{"compound": "RuAl", "space_group": "Pm-3m", "system": "adsorbed atomic C on the (110) surface, unreconstructed, with the step along [1-11], on the vicinal (5 4 -1) surface with terraces 10.9 Å wide, one C per 10.3 Å of step, with C at the step, bonded to 1 Ru of the step's edge and 1 Ru of the terrace", "method": "DFT-PBEsol", "remark": "not checked against measurements; on a coarse k-mesh; may be a saddle", "relative energy ΔE with respect to the preferred site at the step [eV]": 0.77}
{"compound": "antimony adatom on niobium (110)", "method": "r2SCAN+rVV10", "remark": "not checked against measurements", "ΔE_ads from the free atom (negative = exothermic) [eV]": -4.577}
{"compound": "trigonal Ni2Al3", "space_group": "P-3m1", "system": "one N atom captured by the Al monovacancy, Al vacancy plus N, lowest of the inequivalent sites, 4 Al in the first shell, one Ni atom hopped from its own site onto an Al site, vacancy formation energy included, N relative to N2 gas, removed Al relative to pure Al", "method": "RPBE on rescaled r2SCAN geometries", "remark": "not checked against measurements", "E_sol (no ZPE) [eV]": 2.98, "energy of solution corrected for zero-point vibrations using r2SCAN frequencies [eV]": 3.00}
{"compound": "(110) face of bare tantalum", "system": "ordered monolayer of the phosphonic acid C2H7O3P (R-PO(OH)2 → RPO3H* + ½ H2, R = ethyl), 3.72 molecules/nm², 2 per cell", "method": "rev-vdW-DF2", "avg. no. of bonds to substrate [per molecule]": 3.5, "avg. bond length, adsorbate O to substrate Ta [Å]": 2.31}
{"compound": "adsorbate-free β-Si3N4(0001)", "system": "surface N atom (bonded to H and 2 Si; 0.3 Å below the adsorbate-free surface's top heavy atom) beside reacted C2H6 (split into C2H5 (on Si) and H (on N)), 0.67 nm⁻² coverage", "method": "HSE06 ΔSCF on r2SCAN+rVV10 geometries", "remark": "its lab check passed, but had no case like this; the surface is metastable, as it has a lower form; other products may be lower", "binding energy Eb of the nitrogen 1s level with respect to the vacuum level of the surface without adsorbates (calibrated to one measured line) [eV]": 404.27, "ΔBE(N 1s) vs. the substrate peak [eV]": 1.61}
{"compound": "a-SiO2 (4.1 OH/nm²)", "system": "band of the Si-O stretch of OH bonded to Hf and Si (one mode per cell) at the reacting site after the step O-H* + O-Hf(OH)3* → (O)2Hf(OH)2* + H2O (earlier: HfCl4 binds at O-H and loses Cl as HCl, then H2O replaces the grafted group's Cl with OH, releasing HCl (three times)), cell area 1.5 nm²", "method": "DFT-PBEsol", "remark": "not checked against measurements; one small patch, and a learned potential made the glass; the product may have lower forms; rough, from few k-points", "IIR per cell (in-plane, x + y) [km/mol]": 230}
{"compound": "amorphous multicomponent oxide with In, Ga and Zn cations in a mole ratio of 1:1:2", "system": "Ga atom (bonded to 4 O; 3.55 Å from the defect) at an O vacancy (charge +2; the missing O was bonded to 1 In and 2 Zn; nearest metals Zn at 2.0 Å, Zn at 2.4 Å, In at 2.7 Å, Ga at 3.1 Å and Ga at 3.5 Å)", "method": "DFT-r2SCAN", "remark": "not checked against measurements; a learned potential made the glass; without the cell's charged background, about 0.2 eV higher per unit of positive charge; with the core hole its sign may differ", "initial-state gallium 1s core-electron binding energy minus its mean value in the film without defects [eV]": -0.18, "initial-state contribution to the Ga 1s binding energy shift, referenced to the same atom with no defect present [eV]": -0.16}
{"compound": "Ru(0001), with a full layer of H in fcc hollows", "system": "Hf atom (in C12H33HfN4, which has no bond to the surface; bonded to 4 N) of reacted Hf(NEtMe)4 (turned into C12H33HfN4 (with H from the slab, with no bond to the surface)), coverage 0.63 per nm²", "method": "PBEsol ΔSCF on r2SCAN+rVV10 geometries", "remark": "not checked against measurements; other products may be lower; a charge-transfer final state, so the main line may lie higher; less sure for a transition metal in a compound", "core-level Hf 4f7/2 binding-energy shift (relative to Hf bonded to 4 N in gaseous Hf(NEtMe)4, after adding the adsorbate-free surface's work function) [eV]": 1.08}